Computed values

We ran r2SCAN shifted to the HSE06 gap with spin–orbit coupling on O2 Rb2 S2 U1 (C2/m, #12) and found that its RI (long-wavelength limit) is 2.05, its ε∞ is 4.18, its n(589 nm) is 2.21, its long-wavelength Δn is 0.323, its birefringence Δn at 589 nm is 0.562 and its direct optical absorption onset E_onset at 1 μm⁻¹ is 2.49 eV.
When Cr1 F1 O1 (P21/c, #14) is calculated with r2SCAN+U, the effective mass mn* for electrons 6° away from the c axis is 3.7 m₀, the me* along b is 4.1 m₀ and the CB effective mass me* at 6° from the a* direction is 5.5 m₀.
We ran r2SCAN+rVV10 on C35H24N2O14Rh2 (P-1) and found that its per-atom electron population of the occupied N(2p) states is 3.2, its N 2p-band center vs. VBM (occupied states) is -5.67 eV, its per-atom electron population of the occupied H(1s) states is 0.7, its H 1s-band center vs. VBM (occupied states) is -6.74 eV, its per-atom electron population of the occupied Rh(4d) states is 7.6 and its Rh 4d-band center vs. VBM (occupied states) is -1.82 eV.
We ran r2SCAN+rVV10 on SiBCNH3Cl5 (P21/m, #11) and found that its formation energy is -0.93 eV per atom.
When Ba2NpO2(PO4)2 (C2/m) is calculated with r2SCAN+U, the formation energy is -3.08 eV per atom.
We ran r2SCAN on Sn2 Ta1 (Fddd, #70) and found that its elastic constant C11 is 171 GPa, its elastic constant C12 is 83.7 GPa, its elastic constant C13 is 67.0 GPa, its elastic constant C22 is 198 GPa, its elastic constant C23 is 69.9 GPa and its elastic constant C33 is 197 GPa.
We ran r2SCAN on Sc2 Sn1 Y1 (P4/mmm, #123) and found that its Y-site Vzz is -4.33 ×10²¹ V/m², its quadrupole asymmetry parameter for yttrium is 0.00, its Sc-site Vzz is -3.47 ×10²¹ V/m², its quadrupole asymmetry parameter for scandium is 0.09, its magnitude of CQ(Sc) is 18.5 MHz and its position of the highest-frequency peak in the scandium NQR spectrum is 3.95 MHz.
When BaMg4Au4 (P42/nmc) is calculated with r2SCAN, the per-atom electron population of the occupied Ba(5p) states is 6.0, the EF-referenced center of mass of the occupied Ba 5p partial DOS is -14.17 eV, the per-atom electron population of the occupied Au(5d) states is 9.8 and the EF-referenced center of mass of the occupied Au 5d partial DOS is -4.86 eV.